{"formula": "GaInSb₂", "sg": "Cm, no. 8", "case": "(100) in-plane biaxial strain of +1.2%", "xc": "PET-OMAD-S (machine-learned potential)", "ΔE vs. the undeformed cell [meV/atom]": 2.581, "mean in-plane stress (negative in compression) [GPa]": 1.092}
{"formula": "Hf₂O₈TiZr", "sg": "C222, no. 21", "case": "(001) in-plane biaxial strain of +1.2%", "xc": "PBE", "ΔE vs. the undeformed cell [meV/atom]": 2.150, "mean in-plane stress (negative in compression) [GPa]": 2.131}
{"formula": "2H delafossite AlCuO₂", "case": "+2.4% (0001) biaxial strain, out-of-plane dimension fixed", "xc": "PBEsol+D3(BJ)", "ΔE vs. the undeformed cell [meV/atom]": 12.96, "mean in-plane stress (negative in compression) [GPa]": 8.459}
{"formula": "CoIrSi₂", "sg": "P2₁, no. 4", "case": "under uniaxial strain of +2% in the [100] direction", "xc": "PET-OMat-S (machine-learned potential)", "ΔE vs. the undeformed cell [meV/atom]": 2.380, "applied uniaxial stress (σ > 0 for tension) [GPa]": 2.962}
{"formula": "t-Se", "case": "(0001) in-plane biaxial strain of -0.8%", "xc": "PET-MAD-S 1.6+D3(BJ) (machine-learned potential)", "remark": "doubtful: it relaxed to a cell whose proportions differ from the given one's by over 8%", "ΔE vs. the undeformed cell [meV/atom]": 0.141, "mean in-plane stress (negative in compression) [GPa]": -0.123}
{"formula": "MoNb₃Se₈", "sg": "Pmm2, no. 25", "case": "(010) in-plane biaxial strain of +1.5%", "xc": "rev-vdW-DF2", "remark": "doubtful", "ΔE vs. the undeformed cell [meV/atom]": 4.374}
{"formula": "NbO₁₂Ti₅", "sg": "C2/m, no. 12", "case": "-2.4% (001) biaxial strain, out-of-plane dimension fixed", "xc": "PET-MAD-S 1.6 (machine-learned potential)", "ΔE vs. the undeformed cell [meV/atom]": 20.20, "mean in-plane stress (negative in compression) [GPa]": -13.46}
{"formula": "AlGaIn₂SSe₃", "sg": "P3m1, no. 156", "case": "under uniaxial strain of -0.8% in the [11̄00] direction", "xc": "PET-MAD-S 1.6+D3(BJ) (machine-learned potential)", "ΔE vs. the undeformed cell [meV/atom]": 0.383, "applied uniaxial stress (σ > 0 for tension) [GPa]": -0.596}